Formula & System & Theory & Height of Mg above the clean surface's top atoms [Å] & Displacement of Mg from the lattice site [Å] & Distance from Mg to the nearest Si [Å] & Distance from Mg to the nearest Ni [Å] & Bader charge of Mg [e] & Largest displacement of a host atom [Å] \\
\hline
Ni/Si-terminated NiSi(010) with one Ni atom 3.3 Å below the surface replaced by Mg & indices refer to a cell with b < a < c & rev-vdW-DF2 & -3.16 & 0.25 & 2.47 & 2.59 & 1.49 & 0.36 \\